First-principles data

PET-OMat-S (machine-learned potential) gives HfZr6In (space group No. 38) a formation enthalpy of -0.10 eV per atom.